Computed values

amorphous Al2O3 with 7.2 F/nm², ligand transfer F* + Zn(C2H5)2 → C2H5* + ZnF(C2H5), which hands C2H5 to a top Al atom (originally bonded to 2 O and 2 F), 1.11 nm² cell
functional: HSE06-D3(BJ)//r2SCAN+rVV10
remark: not checked against measurements; one patch of a glass that a learned potential made; the surface is metastable, as it has a lower form
relative energy of the most stable bound configuration found, referenced to the separated reactants: -1.43 eV
E(separated products) − E(most strongly bound state found): 1.99 eV

(110) surface of MgF2, ligand transfer F* + SiBr4 → Br* + SiFBr3, which hands Br to a top Mg atom (originally bonded to 5 F), 1.58 nm² cell
functional: rev-vdW-DF2//r2SCAN+rVV10
remark: not checked against measurements
relative energy of the most stable bound configuration found, referenced to the separated reactants: -0.83 eV

amorphous AlOF, ligand transfer F* + AlCl(CH3)2 → Cl* + AlF(CH3)2, which hands Cl to a top Al atom (originally bonded to 4 F and 2 O), 1.39 nm² cell
functional: r2SCAN+rVV10
remark: not checked against measurements; one site of one small amorphous model; the starting site has a lower form
relative energy of the most stable bound configuration found, referenced to the separated reactants: -2.19 eV
E(separated products) − E(most strongly bound state found): 2.43 eV

GaF3(01-12) at its fivefold site, ligand transfer F* + SiHCl(CH3)2 → Cl* + SiHF(CH3)2, which hands Cl to a top Ga atom (originally bonded to 5 F), 2.01 nm² cell
functional: ωB97M-V//r2SCAN+rVV10
remark: not checked against measurements
relative energy of the most stable bound configuration found, referenced to the separated reactants: -2.06 eV

AlF3/α-AlF3(01-12) with one AlF3 unit added, ligand transfer F* + Zn(acac)2 → acac* + ZnF(acac), which hands acac to the added Al atom (originally bonded to 5 F), 1.92 nm² cell
functional: RPBE//r2SCAN+rVV10
remark: not checked against measurements
relative energy of the most stable bound configuration found, referenced to the separated reactants: -0.27 eV

(110) surface of ZnF2, ligand transfer F* + AlCl(CH3)2 → CH3* + AlFCl(CH3), which hands CH3 to a top Zn atom (originally bonded to 5 F), 1.65 nm² cell
functional: ωB97M-V//r2SCAN+rVV10
remark: not checked against measurements
relative energy of the most stable bound configuration found, referenced to the separated reactants: -2.54 eV
E(separated products) − E(most strongly bound state found): 2.91 eV

(-111) surface of HfF4, ligand transfer F* + AlCl(CH3)2 → Cl* + AlF(CH3)2, which hands Cl to a top Hf atom (originally bonded to 6 F), 1.78 nm² cell
functional: RPBE//r2SCAN+rVV10
remark: not checked against measurements
relative energy of the most stable bound configuration found, referenced to the separated reactants: -0.69 eV
E(separated products) − E(most strongly bound state found): 0.79 eV

InF3(01-12), ligand transfer F* + AlCl(CH3)2 → CH3* + AlFCl(CH3), which hands CH3 to a top In atom (originally bonded to 6 F), 1.17 nm² cell
functional: RPBE//r2SCAN+rVV10
remark: not checked against measurements
relative energy of the most stable bound configuration found, referenced to the separated reactants: -1.71 eV
E(separated products) − E(most strongly bound state found): 1.24 eV

(-111) face of β-ZrF4, ligand transfer F* + Ga(NMe2)3 → NMe2* + GaF(NMe2)2, which hands NMe2 to a top Zr atom (originally bonded to 6 F), 1.80 nm² cell
functional: RPBE//r2SCAN+rVV10
remark: not checked against measurements
relative energy of the most stable bound configuration found, referenced to the separated reactants: 0.09 eV
E(separated products) − E(most strongly bound state found): 0.12 eV

fluorinated monoclinic HfO2(-111) surface at a F coverage of 18.3 nm⁻², ligand transfer F* + TiCl4 → Cl* + TiFCl3, which hands Cl to a top Hf atom (originally bonded to 5 F and 3 O; already with 1 Cl in place of as many F), 1.31 nm² cell
functional: RPBE//r2SCAN+rVV10
remark: not checked against measurements; the starting surface has a lower form; the surface is metastable, as it has a lower form
relative energy of the most stable bound configuration found, referenced to the separated reactants: 0.71 eV